Simulation summary

surface pair a-Si3N4 (NH2 at 4.3 nm⁻², NH at 4.3 nm⁻²) versus a-SiO2 (OH at 4.1 nm⁻²), initial uptake of (1,3-cyclohexadiene)(p-cymene)ruthenium with no inhibitor, precursor at 10 Pa by transition-state theory on ωB97M-V//r2SCAN+rVV10 (no better than guessing on published processes) (remark: r2SCAN+rVV10 missed its lab check on sticking probabilities; first steps on ideal surfaces, not a film's selectivity; one patch of a glass that a learned potential made; the limits are for a further step that takes 1 s or no time; the slab has a lower form; this approach missed its lab check on selectivity; uptake on Si3N4 may be too low; uptake on SiO2 may be too low) → lower bound on log10 of the Si3N4:SiO2 uptake-rate ratio at 150 °C -19.4, lower bound on log10 of the Si3N4:SiO2 uptake-rate ratio at 250 °C -18.1, lower bound on log10 of the Si3N4:SiO2 uptake-rate ratio at 350 °C -17.1, upper limit of the common logarithm of the ratio of the uptake rate on Si3N4 to that on SiO2 at 150 °C -9.1, upper limit of the common logarithm of the ratio of the uptake rate on Si3N4 to that on SiO2 at 250 °C -4.4, upper limit of the common logarithm of the ratio of the uptake rate on Si3N4 to that on SiO2 at 350 °C -1.2